First-principles data

Calculations on monoclinic Ca$_{2}$Ge$_{3}$O$_{8}$ (C2/m) with TM yield a mean electron mass of 0.36 m_e.
Calculations on rhombohedral indium gallium magnesium oxide (InGaMgO$_{4}$) (R3m) with r2SCAN+D3(BJ) yield a volume of 11.5 Å³/atom.
With SevenNet-l3i5 (machine-learned potential), we obtain for ε-Ti$_{2}$N (P4$_{2}$/mnm) (under biaxial strain of +1.2% in the (110) plane) an energy relative to the unstrained cell of 4.439 meV/atom and a mean in-plane stress, positive in tension of 4.637 GPa.
With DFT-LDA, we obtain for monoclinic C$_{4}$H$_{10}$F$_{4}$GeS$_{2}$ (P2$_{1}$/c) a calculated band gap of 4.43 eV.